First-principles data

| Compound | Symmetry | Case | Theory | Remark | Result |
|---|---|---|---|---|---|
| ReCa2LiO6 | C2/m | neutral Li-site vacancy, simulation box of 40 atoms | r2SCAN meta-GGA | - | net spin moment of the cell 0.995 μB; largest spin moment on one atom 0.070 μB |
| CuAl2AsSe2 | I-4m2 | Bi substituting for Se, 1 in 10 | GGA-PBEsol | - | net spin moment of the cell 0.997 μB; largest spin moment on one atom 0.159 μB |
| PbThI6 | P-31c | substitutional Te impurity at the I site, substitution level 1/24 | GGA-PBEsol | - | net spin moment of the cell 1 μB; largest spin moment on one atom 0.451 μB |
| Ga8Se3S5 | P1 | neutral Ga-site vacancy (site 1 of 8), simulation box of 32 atoms | PBEsol+D3(BJ) | doubtful | net spin moment of the cell 0.977 μB |
| SnSr4O6 | R-3c | substitutional In impurity at the Sn site, substitution level 1/4 | r²SCAN+rVV10 | - | net spin moment of the cell 1 μB; largest spin moment on one atom 0.118 μB |
| TiRb2Br6 | Fm-3m | neutral Rb-site vacancy, simulation box of 36 atoms | vdW-DF-cx | doubtful | net spin moment of the cell 0.001 μB; largest spin moment on one atom 0.000 μB |
| InS | - | substitutional Sn impurity at the In site in a sheet, substitution level 1/18 | GGA-PBEsol | doubtful | net spin moment of the cell 0.500 μB; largest spin moment on one atom 0.066 μB |
| Ga4FeSr | Pmma | substitutional Al impurity at the Ga site (4-fold site), substitution level 1/16 | r²SCAN+rVV10 | doubtful: a label or description may not fit the structure that was computed | net spin moment of the cell 6.22 μB |
| AlGa3B4N8 | Pm | substitutional C impurity at the N site (site 2 of 8), doped with 6.25% carbon | r²SCAN+D3(BJ) | doubtful: the moment doesn't fit the electron count, so bands are partly filled on this k-mesh | net spin moment of the cell 0.501 μB; largest spin moment on one atom 0.185 μB |
| α-Y2NCl3 | - | substitutional O impurity at the Cl site (3-fold site), substitution level 1/12 | PBEsol+SOC | - | net spin moment of the cell 0.999 μB; largest spin moment on one atom 0.493 μB; largest orbital moment on one atom, in size 0.001 μB |
| γ-GaSe | - | substitutional Cr impurity at the Se site (site 1 of 2), substitution level 1/14 | r²SCAN+rVV10 | - | net spin moment of the cell 4 μB; largest spin moment on one atom 3.946 μB |
| hexagonal La2O3 | - | substitutional Br impurity at the O site (4-fold site), substitution level 1/27 | GGA-PBEsol | doubtful | net spin moment of the cell 0.500 μB; largest spin moment on one atom 0.013 μB |
| Al4In3AsSb6 | R3m | neutral In-site vacancy (next to 1 As and 3 Sb), simulation box of 42 atoms | r2SCAN meta-GGA | doubtful: the moment doesn't fit the electron count, so bands are partly filled on this k-mesh | net spin moment of the cell 0.723 μB; largest spin moment on one atom 0.188 μB |
| Mg3BN3 | P4/mmm | Ag substituting for Mg (4-fold site), 1 in 24 | GGA-PBEsol | doubtful: the moment doesn't fit the electron count, so bands are partly filled on this k-mesh | net spin moment of the cell 0.778 μB; largest spin moment on one atom 0.207 μB |
| CaIrO3-type MgGeO3 | - | substitutional P impurity at the O site (4-fold site), substitution level 1/18 | PBEsol+SOC | - | net spin moment of the cell 1 μB; largest spin moment on one atom 0.360 μB; largest orbital moment on one atom, in size 0.002 μB |
| RbGeSbBr6 | P312 | neutral Rb self-interstitial, simulation box of 27 atoms | HSE06 hybrid DFT | - | net spin moment of the cell 1 μB |
| LuRbO2 | P63/mmc | neutral Lu-site vacancy, simulation box of 32 atoms | GGA-PBEsol | - | net spin moment of the cell 2.943 μB; largest spin moment on one atom 0.407 μB |
| K2SO3 | P-3m1 | substitutional Ra impurity at the K site (site 3 of 3), substitution level 1/12 | HSE06 hybrid DFT | - | net spin moment of the cell 1 μB; largest spin moment on one atom 0.089 μB |
| chalcopyrite MgSiAs2 | - | substitutional Hf impurity at the Mg site, substitution level 1/10 | TASK | - | net spin moment of the cell 1.983 μB; largest spin moment on one atom 1.005 μB |
| Al2FeLiO6 | C2/m | substitutional Co impurity at the Fe site, substitution level 1/5 | GGA-PBEsol | not the ground state | net spin moment of the cell 14 μB; largest spin moment on one atom 2.308 μB |
| Al8Fe5 | I-43m | substitutional Mn impurity at the Al site (12-fold site), substitution level 1/16 | r2SCAN meta-GGA | doubtful | net spin moment of the cell 21.33 μB |
| L12 Pt3Mn | Pm-3m | substitutional Al impurity at the Pt site, substitution level 1/24 | r2SCAN meta-GGA | doubtful | net spin moment of the cell 35.1 μB |
| OsTl2PbO6 | R-3 | substitutional Zr impurity at the Tl site, substitution level 1/6 | WC | doubtful: the moment doesn't fit the electron count, so bands are partly filled on this k-mesh | net spin moment of the cell 0.705 μB; largest spin moment on one atom 0.327 μB |
| Al6Ni3Co2Ru | Pmm2 | neutral Ni-site vacancy (next to 8 Al, 5 Ni and 1 Ru), simulation box of 24 atoms | vdW-DF2 | doubtful | net spin moment of the cell 0.752 μB; largest spin moment on one atom 0.286 μB |